Simulation summary

Task: estimate the AM05 result for In₂Au (Fm-3m, No. 225) (uniaxially strained by +1.6% along [111]).
Answer: density of states within about 0.2 eV of the Fermi level 0.346 states/eV per atom, mean Fermi velocity 11.71 10⁵ m/s and uniaxial stress, positive in tension 0.982 GPa